Calculated properties

- calcium titanium oxide (CaTi2O4) (Cmcm), Cl_O (next to 2 Ca and 3 Ti), on 1 of 24 sublattice sites: SOGGA (remark: doubtful: it includes the strain energy of another functional's geometry) ΔE_sub 4.66 eV
- zirconium tantalum carbide (Zr3Ta2C5) (C2/m), Hf_Ta, on 1 of 6 sublattice sites: DFT (PBEsol) ΔE_sub -0.55 eV
- Ru-Al compound Ru2Al3 (I4/mmm), Mo_Ru, on 1 of 10 sublattice sites: r2SCAN meta-GGA ΔE_sub 1.95 eV
- PtSbSe (P213), Bi_Sb, on 1 of 16 sublattice sites: PET-OMAD-S (machine-learned potential) ΔE_sub 0.21 eV
- sodium barium tantalum oxide (NaBaTa2O6) (C2/m), N_O (site 2 of 2), on 1 of 18 sublattice sites: DFT (PBEsol) ΔE_sub 2.78 eV
- Hf-Cu-Sn compound HfCuSn (P31m), Zn_Cu, on 1 of 9 sublattice sites: HSE06 hybrid DFT ΔE_sub 0.56 eV
- CCsFO3Pb (P-6m2), Ge_C, on 1 of 6 sublattice sites: DFT (PBEsol) (remark: doubtful: the cell's symmetry or starting geometry may have kept it from a lower structure) ΔE_sub 1.96 eV
- titanium vanadium oxide (Ti3VO8) (P2/m), S_O (site 4 of 4), on 1 of 32 sublattice sites: r2SCAN meta-GGA ΔE_sub 4.20 eV
- 2H graphite (carbon), Cl_C (site 1 of 2), on 1 of 48 sublattice sites: HSE06 hybrid DFT (remark: doubtful: it includes the strain energy of another functional's geometry) ΔE_sub 10.52 eV
- mercury zinc telluride (Hg3Zn2Te5) (Cm), Cl_Te (site 4 of 5), on 1 of 15 sublattice sites: r2SCAN meta-GGA (remark: doubtful) ΔE_sub 0.30 eV
- BaH2O7Cl2 (C2/c), Br substituting for Cl, 1 in 4: r2SCAN+D4 ΔE_sub 0.37 eV
- Te (Pm-3m), I substituting for Te, 1 in 64: DFT (PBEsol) ΔE_sub -0.09 eV
- scandium indium gallium nitride (Sc3In2GaN6) (P-3m1), C_N (next to 3 Ga and 3 In), on 1 of 18 sublattice sites: BEEF-vdW (remark: doubtful: it includes the strain energy of another functional's geometry) ΔE_sub 2.71 eV
- cobalt platinum oxide (CoPtO4) (I41md), Cu_Co, on 1 of 4 sublattice sites: HSE06 hybrid DFT ΔE_sub 2.75 eV
- Ni2In3 (P-3m1), Er substituting for In (11-fold site), 1 in 18: r2SCAN meta-GGA (remark: doubtful: it includes the strain energy of another functional's geometry) ΔE_sub -0.09 eV
- Zr-Rh-Zn-In compound ZrRhZnIn (F-43m), W_Zr, on 1 of 8 sublattice sites: DFT (PBEsol) ΔE_sub 2.31 eV
- Pb2S3Se3Sn4 (P2/m), Ga_Sn (site 1 of 2), on 1 of 8 sublattice sites: DFT (PBEsol) ΔE_sub 0.45 eV
- AsHfPTi (P-6m2), Na_Hf, on 1 of 8 sublattice sites: SG4 (remark: doubtful: it includes the strain energy of another functional's geometry) ΔE_sub 3.17 eV
- Ca2CrTaO6 (C2/m), Pb substituting for Cr, 1 in 4: r2SCAN meta-GGA (remark: not the ground state; doubtful) ΔE_sub 6.05 eV
- SScTe (Cmcm), Br_Te, on 1 of 12 sublattice sites: HSE06 hybrid DFT ΔE_sub -1.03 eV
- AsIn2Sb (P4/nmm), N_As, on 1 of 8 sublattice sites: DFT (PBEsol) ΔE_sub 1.87 eV
- La-Y-Pt compound La3YPt8 (Cm), Hf_La (next to 4 La and 12 Pt), on 1 of 9 sublattice sites: DFT (PBEsol) ΔE_sub 1.44 eV
- strontium scandium palladium phosphide (Sr2ScPd7P3) (I-4m2), Ba_Sr, on 1 of 4 sublattice sites: r2SCAN+SOC ΔE_sub 0.51 eV
- In6GaAs7 (Cm), Se substituting for As (site 3 of 7), 1 in 21: r2SCAN+SOC (remark: doubtful) ΔE_sub -0.15 eV